Formula & System & Method & d$_{min}$(H–Cd), q = +1 [Å] & Displacement of H from the lattice site in charge state +1 [Å] \\
\hline
wurtzite cadmium sulfide & H incorporated on the S sublattice (H$_\text{S}$) & hybrid DFT (HSE06) & 1.94 & 0.66 \\